breaking of the Si–O bond of Si(OH)<sub>2</sub>–O by HF accompanied by H<sub>3</sub>PO<sub>4</sub> in aqueous solution, in the Si(OH)<sub>2</sub>O(SiH<sub>2</sub>O)<sub>2</sub> ring representing strained SiO<sub>2</sub>, 1 M pre-complexed etchant, +3 explicit H2O, associative route by ωB97M-V/SMD//B3LYP-D4 (remark: this method missed its lab check) -> in vacuo electronic energy contribution to the free energy of activation at 25 °C -37.2 kJ/mol, implicit solvation term in ΔG‡ (25 °C) 18.6 kJ/mol, ΔZPE term of the free-energy barrier ΔG‡ at 25 °C 11.9 kJ/mol, ΔH<sub>therm</sub> contribution to ΔG‡(25 °C) -3.2 kJ/mol, entropic contribution (−TΔS‡) to the Gibbs free energy of activation at 25 °C 62.4 kJ/mol
F⁻ attack on an YF<sub>2</sub>(H<sub>2</sub>O)-OY(OH)<sub>2</sub>(H<sub>2</sub>O) cluster representing Y<sub>2</sub>O<sub>3</sub> with Y–O bond rupture in aqueous medium, 3 additional explicit water molecules, 1 M etchant, pathway in which the metal first binds the incoming group by ωB97M-V/SMD//B3LYP-D4 (remark: this method missed its lab check; the metal has fewer neighbors than in many solids, so may react far more easily than its film; the metal may hold too few waters; ωB97M-V's barriers on metals are below measured ones; forms with a further bridge, which can be much lower, were left out) -> in vacuo electronic energy contribution to the free energy of activation at 25 °C 54.2 kJ/mol, implicit solvation term in ΔG‡ (25 °C) 10.2 kJ/mol, ΔZPE term of the free-energy barrier ΔG‡ at 25 °C -20.5 kJ/mol, ΔH<sub>therm</sub> contribution to ΔG‡(25 °C) -2.4 kJ/mol, entropic contribution (−TΔS‡) to the Gibbs free energy of activation at 25 °C 3.9 kJ/mol
silicon–hydrogen bond cleavage by the NH<sub>2</sub>O⁻ ion in water for silicon modeled as a Si(SiH<sub>3</sub>)F<sub>2</sub>-H cluster, 3 added explicit waters, c(etchant) = 1 mol/L, along the associative path by ωB97M-V/SMD//B3LYP-D4 (remark: this method missed its lab check) -> in vacuo electronic energy contribution to the free energy of activation at 25 °C 102.7 kJ/mol, implicit solvation term in ΔG‡ (25 °C) -37.1 kJ/mol, ΔZPE term of the free-energy barrier ΔG‡ at 25 °C -13.1 kJ/mol, ΔH<sub>therm</sub> contribution to ΔG‡(25 °C) -3.1 kJ/mol, entropic contribution (−TΔS‡) to the Gibbs free energy of activation at 25 °C 10.2 kJ/mol
water attack on cluster-modeled SiGe (SiH(GeH<sub>3</sub>)<sub>2</sub>-OH) with Si-O bond rupture in aqueous solution, associative pathway in pure water, 3 extra explicit H2O by ωB97M-V/SMD//B3LYP-D4 (remark: this method missed its lab check) -> in vacuo electronic energy contribution to the free energy of activation at 25 °C 68.7 kJ/mol, implicit solvation term in ΔG‡ (25 °C) -30.9 kJ/mol, ΔZPE term of the free-energy barrier ΔG‡ at 25 °C 5.8 kJ/mol, ΔH<sub>therm</sub> contribution to ΔG‡(25 °C) -1.5 kJ/mol, entropic contribution (−TΔS‡) to the Gibbs free energy of activation at 25 °C 47.9 kJ/mol
wet-chemical oxidation of the Ge-Ge bond in a Ge(GeH<sub>3</sub>)<sub>2</sub>(OH)-GeH<sub>3</sub> cluster representing germanium by aqueous ClO⁻, +3 explicit H2O, 1 M etchant, 1-step oxidation by ωB97M-V/SMD//B3LYP-D4 (remark: this method missed its lab check; only the oxidant's O transfer was searched, and its Cl transfer may be much faster; ωB97M-V's barriers for Ge and SiGe are far above those from measured etch rates) -> in vacuo electronic energy contribution to the free energy of activation at 25 °C -57.2 kJ/mol, implicit solvation term in ΔG‡ (25 °C) 76.8 kJ/mol, ΔZPE term of the free-energy barrier ΔG‡ at 25 °C 9.0 kJ/mol, ΔH<sub>therm</sub> contribution to ΔG‡(25 °C) -2.1 kJ/mol, entropic contribution (−TΔS‡) to the Gibbs free energy of activation at 25 °C 63.5 kJ/mol
breaking of the gallium–oxygen bond by HF in water in the Ga(OH)<sub>2</sub>(H<sub>2</sub>O)–OSn(OH)<sub>3</sub> cluster model of indium, gallium, zinc or tin oxide (for example IGZO or ITO), 3 additional explicit water molecules, 1 M etchant, pathway in which the metal first binds the incoming group by ωB97M-V/SMD//B3LYP-D4 (remark: this method missed its lab check; the metal has fewer neighbors than in many solids, so may react far more easily than its film; the metal may hold too few waters; ωB97M-V's barriers on metals are below measured ones; forms with a further bridge, which can be much lower, were left out) -> in vacuo electronic energy contribution to the free energy of activation at 25 °C 62.5 kJ/mol, implicit solvation term in ΔG‡ (25 °C) -18.9 kJ/mol, ΔZPE term of the free-energy barrier ΔG‡ at 25 °C -8.2 kJ/mol, ΔH<sub>therm</sub> contribution to ΔG‡(25 °C) 0.0 kJ/mol, entropic contribution (−TΔS‡) to the Gibbs free energy of activation at 25 °C -1.2 kJ/mol
HF-mediated Si–Ge bond scission in the SiGe model cluster SiH<sub>2</sub>(GeH<sub>3</sub>)-GeH<sub>3</sub> in water, 6 added explicit waters, c(etchant) = 1 mol/L, along the associative path by ωB97M-V/SMD//B3LYP-D4 (remark: this method missed its lab check; rough, as its top isn't a saddle; ωB97M-V's barriers for Ge and SiGe are far above those from measured etch rates) -> in vacuo electronic energy contribution to the free energy of activation at 25 °C 65.1 kJ/mol, implicit solvation term in ΔG‡ (25 °C) -32.0 kJ/mol, ΔZPE term of the free-energy barrier ΔG‡ at 25 °C 4.7 kJ/mol, ΔH<sub>therm</sub> contribution to ΔG‡(25 °C) 2.2 kJ/mol, entropic contribution (−TΔS‡) to the Gibbs free energy of activation at 25 °C 47.2 kJ/mol
H<sub>3</sub>O⁺-assisted hydrolysis of Si(OSiH<sub>3</sub>)(OH)<sub>2</sub>–OH (a cluster mimicking SiO<sub>2</sub>) at the Si–O bond in water, 3 added explicit waters, c(etchant) = 1 mol/L, along the associative path by ωB97M-V/SMD//B3LYP-D4 (remark: this method missed its lab check; probably too high, as the hydronium must stay beside the bond) -> in vacuo electronic energy contribution to the free energy of activation at 25 °C -37.1 kJ/mol, implicit solvation term in ΔG‡ (25 °C) 41.9 kJ/mol, ΔZPE term of the free-energy barrier ΔG‡ at 25 °C 7.9 kJ/mol, ΔH<sub>therm</sub> contribution to ΔG‡(25 °C) -5.0 kJ/mol, entropic contribution (−TΔS‡) to the Gibbs free energy of activation at 25 °C 63.7 kJ/mol
the aqueous cleavage of the Si-H bond of Si-H on the dimer of a nine-atom cage cut from Si(100) and capped with H (a cluster model of silicon) by acid hydrolysis with H3O⁺, 3 further explicit waters, etchant at 1 mol/L, direct path with no adduct by ωB97M-V/SMD//B3LYP-D4 (remark: this method missed its lab check; probably too high, as the hydronium must stay beside the bond) -> in vacuo electronic energy contribution to the free energy of activation at 25 °C 144.2 kJ/mol, implicit solvation term in ΔG‡ (25 °C) -20.0 kJ/mol, ΔZPE term of the free-energy barrier ΔG‡ at 25 °C -4.6 kJ/mol, ΔH<sub>therm</sub> contribution to ΔG‡(25 °C) -1.7 kJ/mol, entropic contribution (−TΔS‡) to the Gibbs free energy of activation at 25 °C 57.4 kJ/mol
H<sub>3</sub>PO<sub>4</sub>-mediated Sn–O bond scission in the SnO<sub>2</sub> model cluster Sn(OH)<sub>3</sub>-OSn(OH)<sub>3</sub> in water, 4 additional explicit water molecules, 1 M etchant, pathway in which the metal first binds the incoming group by ωB97M-V/SMD//B3LYP-D4 (remark: this method missed its lab check; rough, as its top isn't a saddle; the metal has fewer neighbors than in many solids, so may react far more easily than its film; the metal may hold too few waters; ωB97M-V's barriers on metals are below measured ones; forms with a further bridge, which can be much lower, were left out) -> in vacuo electronic energy contribution to the free energy of activation at 25 °C 138.1 kJ/mol, implicit solvation term in ΔG‡ (25 °C) -77.0 kJ/mol, ΔZPE term of the free-energy barrier ΔG‡ at 25 °C -12.5 kJ/mol, ΔH<sub>therm</sub> contribution to ΔG‡(25 °C) 2.1 kJ/mol, entropic contribution (−TΔS‡) to the Gibbs free energy of activation at 25 °C -6.0 kJ/mol
the aqueous cleavage of the Si-O bond of SiF3-OSiH3 (a cluster model of SiO2) by acid hydrolysis with H3O⁺, 2 further explicit waters, etchant at 1 mol/L, associative path by ωB97M-V/SMD//B3LYP-D4 (remark: this method missed its lab check; probably too high, as the hydronium must stay beside the bond) -> in vacuo electronic energy contribution to the free energy of activation at 25 °C 126.8 kJ/mol, implicit solvation term in ΔG‡ (25 °C) -111.5 kJ/mol, ΔZPE term of the free-energy barrier ΔG‡ at 25 °C 0.2 kJ/mol, ΔH<sub>therm</sub> contribution to ΔG‡(25 °C) -3.6 kJ/mol, entropic contribution (−TΔS‡) to the Gibbs free energy of activation at 25 °C 56.3 kJ/mol
scission by HF(aq) with H<sub>3</sub>PO<sub>4</sub>(aq) of the Si–N bond in the Si(OH)F<sub>2</sub>-NHSiH<sub>3</sub> cluster model of SiN_x, 1 M pre-complexed etchant, +3 explicit H2O, associative route by ωB97M-V/SMD//B3LYP-D4 (remark: this method missed its lab check; ωB97M-V's Si-N barriers are far below those from measured etch rates) -> in vacuo electronic energy contribution to the free energy of activation at 25 °C -55.9 kJ/mol, implicit solvation term in ΔG‡ (25 °C) 35.2 kJ/mol, ΔZPE term of the free-energy barrier ΔG‡ at 25 °C 5.9 kJ/mol, ΔH<sub>therm</sub> contribution to ΔG‡(25 °C) -0.7 kJ/mol, entropic contribution (−TΔS‡) to the Gibbs free energy of activation at 25 °C 55.4 kJ/mol
the aqueous cleavage of the Si-O bond of Si(OSiH3)F2-OSiH3 (a cluster model of SiO2) by water, 6 further explicit waters, in pure water, associative path by ωB97M-V/SMD//B3LYP-D4 (remark: this method missed its lab check) -> in vacuo electronic energy contribution to the free energy of activation at 25 °C -24.5 kJ/mol, implicit solvation term in ΔG‡ (25 °C) 2.2 kJ/mol, ΔZPE term of the free-energy barrier ΔG‡ at 25 °C 8.6 kJ/mol, ΔH<sub>therm</sub> contribution to ΔG‡(25 °C) -3.9 kJ/mol, entropic contribution (−TΔS‡) to the Gibbs free energy of activation at 25 °C 60.9 kJ/mol
aqueous OH⁻ attack on the Si-H bond of SiH(SiH<sub>3</sub>)<sub>2</sub>-H, a cluster model of silicon, in the presence of N(CH<sub>3</sub>)<sub>4</sub>⁺, 1 M pre-complexed etchant, +3 explicit H2O, associative route by ωB97M-V/SMD//B3LYP-D4 (remark: this method missed its lab check; rough, as its top isn't a saddle) -> in vacuo electronic energy contribution to the free energy of activation at 25 °C 6.6 kJ/mol, implicit solvation term in ΔG‡ (25 °C) 12.9 kJ/mol, ΔZPE term of the free-energy barrier ΔG‡ at 25 °C -2.2 kJ/mol, ΔH<sub>therm</sub> contribution to ΔG‡(25 °C) 1.5 kJ/mol
the aqueous cleavage of the Si-O bond of SiF3-OSi(OH)3 (a cluster model of SiO2) by F⁻, 2 further explicit waters, etchant at 1 mol/L, associative path by ωB97M-V/SMD//B3LYP-D4 (remark: this method missed its lab check) -> in vacuo electronic energy contribution to the free energy of activation at 25 °C 89.3 kJ/mol, implicit solvation term in ΔG‡ (25 °C) -44.1 kJ/mol, ΔZPE term of the free-energy barrier ΔG‡ at 25 °C -7.3 kJ/mol, ΔH<sub>therm</sub> contribution to ΔG‡(25 °C) -6.4 kJ/mol, entropic contribution (−TΔS‡) to the Gibbs free energy of activation at 25 °C 14.6 kJ/mol
cleavage of the Si-Si linkage in the Si cluster model Si(OH)<sub>3</sub>-Si(OH)<sub>3</sub> by H2O in aqueous solution, associative pathway in pure water, 3 extra explicit H2O by ωB97M-V/SMD//B3LYP-D4 (remark: this method missed its lab check) -> in vacuo electronic energy contribution to the free energy of activation at 25 °C 52.0 kJ/mol, implicit solvation term in ΔG‡ (25 °C) -8.4 kJ/mol, ΔZPE term of the free-energy barrier ΔG‡ at 25 °C 12.2 kJ/mol, ΔH<sub>therm</sub> contribution to ΔG‡(25 °C) -6.1 kJ/mol, entropic contribution (−TΔS‡) to the Gibbs free energy of activation at 25 °C 57.7 kJ/mol
H<sub>3</sub>PO<sub>4</sub>-mediated Si–O bond scission in the SiO<sub>2</sub> model cluster SiF<sub>3</sub>-OSi(OH)<sub>3</sub> in water, 6 added explicit waters, c(etchant) = 1 mol/L, along the associative path by ωB97M-V/SMD//B3LYP-D4 (remark: this method missed its lab check; a lower path may exist) -> in vacuo electronic energy contribution to the free energy of activation at 25 °C 8.4 kJ/mol, implicit solvation term in ΔG‡ (25 °C) -47.3 kJ/mol, ΔZPE term of the free-energy barrier ΔG‡ at 25 °C 11.4 kJ/mol, ΔH<sub>therm</sub> contribution to ΔG‡(25 °C) -5.7 kJ/mol, entropic contribution (−TΔS‡) to the Gibbs free energy of activation at 25 °C 71.4 kJ/mol
Si–O bond cleavage in the silicon oxynitride cluster model Si(NH<sub>2</sub>)<sub>3</sub>-OSiH<sub>3</sub> by H<sub>2</sub>PO<sub>4</sub>⁻ in aqueous solution, 3 added explicit waters, c(etchant) = 1 mol/L, along the associative path by ωB97M-V/SMD//B3LYP-D4 (remark: this method missed its lab check; probably overstates the barrier, as another protonated group would leave first) -> in vacuo electronic energy contribution to the free energy of activation at 25 °C 90.8 kJ/mol, implicit solvation term in ΔG‡ (25 °C) 24.5 kJ/mol, ΔZPE term of the free-energy barrier ΔG‡ at 25 °C -13.9 kJ/mol, ΔH<sub>therm</sub> contribution to ΔG‡(25 °C) 1.1 kJ/mol, entropic contribution (−TΔS‡) to the Gibbs free energy of activation at 25 °C -4.2 kJ/mol
Si–Si bond rupture on H₂O attack in aqueous medium (silicon represented by the cluster Si(OH)<sub>3</sub>–Si(SiH<sub>3</sub>)<sub>3</sub>), associative pathway in pure water, 3 extra explicit H2O by ωB97M-V/SMD//B3LYP-D4 (remark: this method missed its lab check) -> in vacuo electronic energy contribution to the free energy of activation at 25 °C 46.4 kJ/mol, implicit solvation term in ΔG‡ (25 °C) -22.6 kJ/mol, ΔZPE term of the free-energy barrier ΔG‡ at 25 °C 1.0 kJ/mol, ΔH<sub>therm</sub> contribution to ΔG‡(25 °C) -1.0 kJ/mol, entropic contribution (−TΔS‡) to the Gibbs free energy of activation at 25 °C 43.6 kJ/mol
the aqueous cleavage of the Si-Ge bond of SiH2(GeH3)-GeH3 (a cluster model of SiGe) by F⁻, 1 further explicit water, etchant at 1 mol/L, associative path by ωB97M-V/SMD//B3LYP-D4 (remark: this method missed its lab check; with so few waters the barrier may be far off; ωB97M-V's barriers for Ge and SiGe are far above those from measured etch rates) -> in vacuo electronic energy contribution to the free energy of activation at 25 °C -132.5 kJ/mol, implicit solvation term in ΔG‡ (25 °C) 139.8 kJ/mol, ΔZPE term of the free-energy barrier ΔG‡ at 25 °C -7.5 kJ/mol, ΔH<sub>therm</sub> contribution to ΔG‡(25 °C) 0.8 kJ/mol, entropic contribution (−TΔS‡) to the Gibbs free energy of activation at 25 °C 39.2 kJ/mol
the aqueous cleavage of the Si-N bond of SiH(OH)2-NHSiH3 (a cluster model of silicon nitride) by H2F3⁻, 3 further explicit waters, etchant at 1 mol/L, associative path by ωB97M-V/SMD//B3LYP-D4 (remark: this method missed its lab check; ωB97M-V's Si-N barriers are far below those from measured etch rates) -> in vacuo electronic energy contribution to the free energy of activation at 25 °C -1.7 kJ/mol, implicit solvation term in ΔG‡ (25 °C) -22.4 kJ/mol, ΔZPE term of the free-energy barrier ΔG‡ at 25 °C 14.6 kJ/mol, ΔH<sub>therm</sub> contribution to ΔG‡(25 °C) -2.5 kJ/mol, entropic contribution (−TΔS‡) to the Gibbs free energy of activation at 25 °C 58.7 kJ/mol
attack of NH<sub>2</sub>OH through O that cleaves the Si-N bond of Si(NH<sub>2</sub>)<sub>2</sub>(OH)-NHSiH<sub>3</sub> (cluster model of Si3N4) in water, 3 added explicit waters, c(etchant) = 1 mol/L, along the associative path by ωB97M-V/SMD//B3LYP-D4 (remark: this method missed its lab check; a deeper minimum may come first, from which it would be higher; ωB97M-V's Si-N barriers are far below those from measured etch rates) -> in vacuo electronic energy contribution to the free energy of activation at 25 °C 88.7 kJ/mol, implicit solvation term in ΔG‡ (25 °C) -96.2 kJ/mol, ΔZPE term of the free-energy barrier ΔG‡ at 25 °C 15.1 kJ/mol, ΔH<sub>therm</sub> contribution to ΔG‡(25 °C) -0.8 kJ/mol, entropic contribution (−TΔS‡) to the Gibbs free energy of activation at 25 °C 53.4 kJ/mol
the aqueous cleavage of the Ge-O bond of Ge(OH)3-OGe(OH)3 (a cluster model of GeO2) by F⁻, 4 further explicit waters, etchant at 1 mol/L, associative path by ωB97M-V/SMD//B3LYP-D4 (remark: this method missed its lab check) -> in vacuo electronic energy contribution to the free energy of activation at 25 °C 95.4 kJ/mol, implicit solvation term in ΔG‡ (25 °C) -27.3 kJ/mol, ΔZPE term of the free-energy barrier ΔG‡ at 25 °C -11.8 kJ/mol, ΔH<sub>therm</sub> contribution to ΔG‡(25 °C) -3.2 kJ/mol, entropic contribution (−TΔS‡) to the Gibbs free energy of activation at 25 °C 7.3 kJ/mol
aqueous oxidation of the SiH(OH)-Si back bond at an edge site of an H-capped Si10 cluster modelling silicon (100), by H<sub>2</sub>O<sub>2</sub> with F⁻, 3 extra waters included explicitly, relative to the preassociated etchant at 1 M, multistep oxidation path by ωB97M-V/SMD//B3LYP-D4 (remark: this method missed its lab check) -> in vacuo electronic energy contribution to the free energy of activation at 25 °C -79.9 kJ/mol, implicit solvation term in ΔG‡ (25 °C) 85.9 kJ/mol, ΔZPE term of the free-energy barrier ΔG‡ at 25 °C -4.0 kJ/mol, ΔH<sub>therm</sub> contribution to ΔG‡(25 °C) -0.7 kJ/mol, entropic contribution (−TΔS‡) to the Gibbs free energy of activation at 25 °C 57.7 kJ/mol